First-principles data

- α-cristobalite SiO2(101) surface with 4.9 Si-CH3 groups per nm², C atom (in C5H8O2; bonded to 2 C and O) of reacted acetylacetone (enol) (turned into C6H11O2 (with CH3 from the slab, on Si)), adsorbate coverage of 0.61 per nm²: PBEsol ΔSCF on r2SCAN+rVV10 geometries (remark: its lab check passed, but had no case like this; other products may be lower) C 1s binding energy (referenced to the vacuum level of the adsorbate-free surface, calibrated to one measured line) 291.06 eV
- TiN(111) slab capped by a complete O plane in place of the next N plane, with one O–H bond per three capping O atoms, C atom (bonded to 3 H and Al; one of 2 alike) of intact adsorbed AlMe2Cl, adsorbate coverage of 1.08 per nm²: r2SCAN ΔSCF on r2SCAN+rVV10 geometries (remark: its lab check passed, but had no case like this; an idealized termination; the hole is probably overscreened in this small cell) C 1s BE (vs. E_F, one-point calibration to experiment) 283.76 eV